Computed values

Formula & Space group & measured & Method & Remark & ΔH_f [eV/atom] \\
\hline
AgMg2GaSe4 & I-42m & - & PBEsol & - & -0.81 \\
InSeF & C2/m & - & rVV10 & - & -1.39 \\
Ti2Si (titanium silicide) & No. 71 & - & HSE06 & doubtful: it includes the strain energy of another functional's geometry & -0.53 \\
WMo2Al intermetallic & No. 40 & - & WC & doubtful: it includes the strain energy of another functional's geometry & -0.19 \\
SrCO3 & R3m & SrCO3 (Pnma): formation enthalpy -1218.4 kJ/mol, or -2.5255 eV/atom (298 K) & revTPSS & - & -2.26 \\
Be5MgS4Te2 & No. 156 & - & HSE06 & - & -0.90 \\
HgZn4S3Se2 & No. 160 & - & WC & doubtful: it includes the strain energy of another functional's geometry & -0.61 \\
CdZn3SeTeS2 & No. 38 & - & HSE06 & - & -0.79 \\
Mo2GaC MAX phase & P63/mmc & - & LDA & - & -0.19 \\
Ge3C & No. 12 & - & PET-OMAD-S (machine-learned potential) & - & 0.39 \\
LaCuSe2 & R-3m & - & LDA & - & -1.04 \\
MgGeP2 & No. 122 & - & LDA & - & -0.29 \\
LuAlO3 (lutetium aluminum oxide) & No. 11 & - & vdW-DF-C09 & doubtful: it includes the strain energy of another functional's geometry & -3.44 \\
Mg3GeC2N6 & No. 12 & - & LDA & doubtful: it includes the strain energy of another functional's geometry & -0.63 \\
Hg3STe2 & No. 186 & - & PET-OMAD-S (machine-learned potential) & - & -0.12 \\
VZr2 intermetallic & No. 191 & - & HSE06 & - & 0.14 \\